r2SCAN meta-GGA gives lutetium incorporated on the yttrium sublattice in rhombohedral Y2GaTe (space group No. 166) (1-in-14 replacement) a substitutional energy of 0.3 eV.
r2SCAN meta-GGA gives As substituting for Sb (site 3 of 3) in Ga3PSb2 (space group Pmm2) (1 in 8) a substitutional energy of -0.3 eV.
PET-MAD-S 1.6 (machine-learned potential) predicts that Bi substituting for Sb in Ni3Sb (space group Pm-3n) (1 in 8) has a substitutional energy of 1.1 eV.
GAM predicts that As substituting for C (site 1 of 3) in B4C (space group Cm) (1 in 12) (remark: doubtful: it includes the strain energy of another functional's geometry) has a substitutional energy of 4.0 eV.
r2SCAN+rVV10 predicts that germanium incorporated on the tin sublattice in monoclinic Ag2HgSnSTe3 (space group No. 8) (1-in-4 replacement) has a substitutional energy of 0.4 eV.
SevenNet-0 (machine-learned potential) predicts that calcium incorporated on the yttrium sublattice in rhombohedral YNbNi2Sn2 (space group No. 160) (1-in-4 replacement) has a substitutional energy of 0.7 eV.
r2SCAN meta-GGA predicts that zinc incorporated on the aluminum sublattice (next to 3 P and 1 Sb) in trigonal ordered Ga0.75Al0.25P0.75Sb0.25 (space group No. 156) (1-in-6 replacement) has a substitutional energy of 0.3 eV.
r2SCAN+D3(BJ) predicts that tellurium incorporated on the sulfur sublattice in hexagonal ZrSSe (space group No. 186) (1-in-8 replacement) has a substitutional energy of 1.4 eV.
r2SCAN meta-GGA predicts that cadmium incorporated on the thallium sublattice in monoclinic RbTlIn2I4 (space group No. 10) (1-in-4 replacement) has a substitutional energy of 1.5 eV.
WC gives Te substituting for S (site 5 of 6) in Cd3HgZn2S6 (space group P3m1) (1 in 18) (remark: doubtful: it includes the strain energy of another functional's geometry) a substitutional energy of 0.7 eV.
DFT (PBEsol) predicts that selenium incorporated on the sulfur sublattice (site 1 of 6) in monoclinic Na2In2SiS6 (space group No. 9) (1-in-24 replacement) has a substitutional energy of 0.2 eV.
r2SCAN+SOC predicts that gallium incorporated on the germanium sublattice (site 3 of 3) in orthorhombic La2Pt3AgGe4 (space group No. 21) (1-in-12 replacement) (remark: doubtful: it includes the strain energy of another functional's geometry) has a substitutional energy of 0.0 eV.
DFT (PBEsol) predicts that iron incorporated on the platinum sublattice in tetragonal Rh2PtNi (space group No. 123) (1-in-8 replacement) has a substitutional energy of 0.0 eV.
r2SCAN meta-GGA predicts that silicon incorporated on the aluminum sublattice in rhombohedral Ti2AgAl3 (space group No. 166) (1-in-12 replacement) has a substitutional energy of 0.2 eV.
DFT (PBEsol) gives iron incorporated on the cobalt sublattice in cubic Mo3Co (space group No. 223) (1-in-8 replacement) a substitutional energy of -0.1 eV.
r2SCAN meta-GGA predicts that chromium incorporated on the magnesium sublattice in rocksaline MgMoN2 (1-in-8 replacement) has a substitutional energy of 2.1 eV.
DFT (PBEsol) gives mercury incorporated on the silver sublattice in trigonal silver aluminum disulfide (space group No. 156) (1-in-9 replacement) a substitutional energy of 0.8 eV.
r2SCAN+D3(BJ)-ATM gives gallium incorporated on the tin sublattice in tetragonal Ag5InSn (space group No. 123) (1-in-4 replacement) (remark: doubtful) a substitutional energy of 0.1 eV.
r2SCAN meta-GGA gives Ge substituting for Al (site 2 of 3) in Al2S3 (space group R-3) (1 in 16) a substitutional energy of 3.3 eV.
optB88-vdW gives bismuth incorporated on the niobium sublattice in trigonal Hf2NbS3Te3 (space group No. 156) (1-in-4 replacement) (remark: doubtful: it includes the strain energy of another functional's geometry) a substitutional energy of 2.0 eV.
DFT (PBEsol) predicts that niobium incorporated on the tungsten sublattice in monoclinic CrWN2 (space group No. 8) (1-in-8 replacement) has a substitutional energy of -2.0 eV.
rVV10 predicts that chlorine incorporated on the sulfur sublattice (site 3 of 4) in monoclinic ordered PtSSe0.75Te0.25 (space group No. 6) (1-in-8 replacement) has a substitutional energy of 0.2 eV.
DFT (PBEsol) gives chlorine incorporated on the oxygen sublattice (site 1 of 3) in monoclinic HfAsO4F (space group No. 12) (1-in-16 replacement) a substitutional energy of 2.9 eV.
vdW-DF3-opt1 gives zinc incorporated on the boron sublattice in tetragonal BSi2P (space group No. 122) (1-in-10 replacement) (remark: doubtful: it includes the strain energy of another functional's geometry) a substitutional energy of 2.4 eV.
DFT (PBEsol) predicts that barium incorporated on the strontium sublattice in rhombohedral Sr2Rh3Sn (space group No. 166) (1-in-8 replacement) has a substitutional energy of 0.2 eV.
r2SCAN meta-GGA gives Re substituting for Cd in chalcopyrite CdSnP2 (space group I-42d) (1 in 10) (remark: doubtful) a substitutional energy of 1.9 eV.
DFT (PBEsol) predicts that Ru substituting for Ga in chalcopyrite AgGaSe2 (space group I-42d) (1 in 10) has a substitutional energy of 2.7 eV.
HSE06 hybrid DFT gives zinc incorporated on the mercury sublattice (site 1 of 2) in tetragonal CuHg2BS4 (space group No. 82) (1-in-8 replacement) (remark: doubtful: it includes the strain energy of another functional's geometry) a substitutional energy of -1.5 eV.
DFT (PBEsol) predicts that Ag substituting for Pd in Sr6PdNi (space group P-31c) (1 in 4) has a substitutional energy of 0.9 eV.
optB88-vdW predicts that rubidium incorporated on the barium sublattice in tetragonal perovskite barium titanium oxide (1-in-8 replacement) (remark: doubtful: it includes the strain energy of another functional's geometry) has a substitutional energy of 4.6 eV.
r2SCAN meta-GGA gives antimony incorporated on the silicon sublattice in cubic IrNiSi (space group No. 216) (1-in-8 replacement) a substitutional energy of 2.3 eV.
HSE06 hybrid DFT predicts that copper incorporated on the ruthenium sublattice in tetragonal W2RuNi (space group No. 123) (1-in-8 replacement) (remark: doubtful: it includes the strain energy of another functional's geometry) has a substitutional energy of 1.2 eV.